Formula, Symmetry, Theory, Remark, Highest-frequency Γ mode without LO–TO splitting [cm⁻¹]
α-Ca2O7P2, -, DFT-r2SCAN, without LO-TO splitting, 1202
CrO6ScV2, P1, r2SCAN+U, without LO-TO splitting, 661